Simulation summary

orthorhombic K₂Zn₂Te₃ (space group Amm2, no. 38) by r2SCAN meta-GGA => crystallographic density Dx 3.63 g cm⁻³, signed distance to the hull of all other phases (positive above) 109 meV/atom, E_coh per atom 2.44 eV atom⁻¹
hexagonal Sm₂RuAl₃ (space group P6₃/mmc, no. 194), no spin by DFT (PBE) => crystallographic density Dx 6.66 g cm⁻³, density of states at the Fermi energy 0.46 per eV per atom